Crystal & Symmetry & Method & Largest Stoner product \\
\hline
rock-salt indium phosphide & - & linear response in LDA & 0.38 \\
H₂N₆TiZr₆ & R-3m & linear response in LDA & 0.46 \\
BaCa₂ & Fd-3m & linear response in LDA & 0.56 \\